Simulation summary

glassy As₂Se₃, reaction As-Se + H2O → As-OH + H-Se of one molecule with one As-Se bond, lowest among the bonds of this kind examined; r2SCAN+rVV10 (remark: barely checked against measurements; a learned potential made the glass; probably about 0.2 eV too low, to judge by coupled cluster on molecules; the molecule may have easier ways to react; includes a lasting rearrangement of the glass); ETS (vs. free gas + empty glass) 0.48 eV
β-trisilicon tetranitride [P6₃/m, No. 176], Cr incorporated on the Si sublattice, charge -1, spin 3/2, about Cs symmetry, nucleus: N with 2 Si at 1.70 Å and 1 Cr at 1.89 Å, 1.89 Å from the atom with the most spin; DD-PBE0 on HSE06 geometries; a_iso(¹⁴N) -5.00 MHz; ¹⁴N anisotropic hyperfine constant b (A∥ = a + 2b) -0.28 MHz; quadrupolar coupling constant CQ for nitrogen-14 -1.59 MHz; Voronoi spin population of the atom 0.022 electrons
amorphous mixed oxide of indium, gallium and zinc in the atomic proportions 1:3:6, O atom (bonded to 1 In and 3 Zn; 2.68 Å from the defect) at an O vacancy holding two H (charge 0; as two H on metals; the missing O was bonded to 1 In, 1 Ga and 2 Zn; nearest metals Ga at 1.8 Å, Zn at 1.8 Å, Zn at 2.5 Å, In at 2.9 Å and Zn at 3.5 Å); HSE06 on r2SCAN geometries (remark: such values missed their lab check; a learned potential made the glass; includes a lasting rearrangement of the glass); ¹⁷O quadrupole coupling constant (C_Q) 2.15 MHz
amorphous In-Ga-O with In:Ga = 1:1, Ga atom (neighbours O at 1.82, 1.89 and 1.93 Å; H at 1.56 Å; nearest metal Ga at 2.88 Å; 1.56 Å from the defect) at an O vacancy holding one H (charge +1; as H on metal; the missing O was bonded to 2 In and 2 Ga; nearest metals In at 2.2 Å, Ga at 2.4 Å, Ga at 2.4 Å, In at 2.8 Å and Ga at 3.4 Å); r2SCAN (remark: such values missed their lab check; a learned potential made the glass); nuclear quadrupole coupling constant C_Q of ⁷¹Ga 26.1 MHz; asymmetry parameter η of the electric field gradient tensor 0.86
(31-41)-twin boundary in A3-structured Re; RPBE (remark: the same calculation in r2SCAN missed its lab check); σGB (grain boundary energy) 1.533 J/m²
wurtzite ZnO with Mg on 50% of the cation sites, (0001) film at -3% biaxial strain, one quasi-random Zn24Mg24O48 cell, uniform polarization reversal through the layered hexagonal structure; r2SCAN+rVV10; saddle-point volume per cation site 21.73 Å^3; lattice parameter ratio c/a of the transition-state structure 1.606; calculated energy band gap (at the transition state) 2.37 eV
clean (0001) surface of ruthenium, reaction [C4H9S]* + Ta(NMe2)5 → NMe2* + [C4H9S]Ta(NMe2)4 (Ta(NMe2)5 = pentakis(dimethylamido)tantalum) at a full inhibitor layer of butanethiol (bound by BuSH → C4H9S* + ½ H2; 5.7 per nm²), less one molecule per cell,, 1.57 nm² periodic slab, gas held at 10 Pa; transition-state theory on rev-vdW-DF2//r2SCAN+rVV10 (remark: not checked against measurements; a structure isn't fully relaxed; an inhibitor lifts off the surface, over an unknown barrier; from a constrained structure, not a true saddle; with estimated vibrations); log10 of the surface reaction rate constant relative to the adsorbed state, k in s⁻¹, T = 250 °C -52.8
amorphous In-Zn oxide (In:Zn = 1:3), O atom (bonded to 3 In and 1 Zn; 2.56 Å from the defect) at an O vacancy (charge +2; the missing O was bonded to 1 In and 3 Zn; nearest metals Zn at 2.1 Å, In at 2.2 Å, Zn at 2.3 Å, Zn at 2.4 Å and In at 3.4 Å); r2SCAN (remark: not checked against measurements; a learned potential made the glass; includes a lasting rearrangement of the glass; without the cell's charged background, about 0.2 eV higher per unit of positive charge; with the core hole its sign may differ); O 1s BE shift (initial state only) vs. mean O BE of the defect-free film 0.04 eV; initial-state O 1s core-level shift (CLS) from the same atom's binding energy in the pristine structure 0.18 eV
second transition state in the aqueous cleavage of the Si-N bond of SiH2(NH2)-NHSiH3 (a cluster model of hydrogen-rich nitride or polysilazane) by HF2⁻, 3 further explicit waters, etchant at 1 mol/L, associative path; at this point: Si-F forms; ωB97M-V/SMD//B3LYP-D4; Wiberg index of the scissile Si–N bond to the leaving group 0.73; intrinsic atomic orbital partial charge on the central silicon atom 1.29 e; leaving N atom charge (IAO) -1.20 e; forming-bond Si–F Wiberg index 0.14
Co⁻ production from gas-phase CoBr by electron attachment with Br atom loss; ωB97M-V//ωB97X-D3(BJ) (remark: not checked against measurements; the double hybrid and the other functionals disagree); Eth (thermochemical, 0 K) 2.57 eV
hexagonal dipalladium silicide [P-62m, No. 189], off-stoichiometric, +0.2 at.% Si; r2SCAN + dilute-defect thermodynamics (remark: this method missed its lab check on diffusion in compounds; may not be converged with the cell's size; the crystal distorts easily, so it may depend on the cell); Arrhenius activation energy of Dc for the Pd antisite-vacancy pair at 300 °C, including defect formation and migration 4.62 eV
orthorhombic nickel monosilicide [Pnma, No. 62], S incorporated on the Ni sublattice; r2SCAN + defect scattering theory (remark: not checked against measurements); average residual resistivity per at.% over crystal directions, dilute limit 29.2 μΩ cm per at.%; a-axis residual resistivity per atomic percent in the dilute limit 22.2 μΩ cm per at.%; dρ_0,b/dc (c → 0) 25.7 μΩ cm per at.%; Δρ0,c per at.% in the dilute limit 39.5 μΩ cm per at.%
a free-standing (001) film of 4 cation layers cut from tetragonal (P42/nmc) Hf0.5Zr0.5O2, indexed on a 3.6 × 3.6 × 5.2 Å cell, Hf and Zr in alternate planes, with 2 H2O taken up on each face per 26 Å² cell; r2SCAN+rVV10 (remark: not checked against measurements; it may have no barrier to the lower form; only metastable); surface stress σs parallel to the 5.06 Å side of the cell (+ tensile, − compressive) -1.57 N/m; surface stress ⊥ 5.06 Å cell edge (+ tensile, − compressive) -2.47 N/m; magnitude of the surface stress fxy (x along the 5.06 Å cell edge) 1.10 N/m
adsorbed GeH₄ on a bare monoclinic HfO₂ (-111) surface, molecular adsorbate, areal density 0.76 nm⁻²; ωB97M-V//r2SCAN+rVV10 (remark: not checked against measurements); energy of adsorption, negative when adsorption is favorable -0.50 eV
V_Ge near the interface of a pseudomorphic Si₀.₇₅Ge₀.₂₅ epilayer on Si(001), 3.4 Å from interface 1 on the Si₀.₇₅Ge₀.₂₅ side, at a site with 2 Ge and 2 Si nearest neighbours; HSE06 (remark: one site in one model); total spin moment in charge state +1 1 μB; shortest distance between neighboring atoms across the vacancy, Si-Ge, charge state +1 3.14 angstrom; largest Hirshfeld atomic magnetic moment, on Ge, in charge state +1 0.37 μB
isolated neutral H–Kr atom pair, lowest state found, impact parameter b = 0, vs. Ecm; scalar-relativistic MP2 (remark: not checked against measurements); distance of closest approach at 1000 eV 0.1728 angstrom; distance of closest approach at 3000 eV 0.0903 angstrom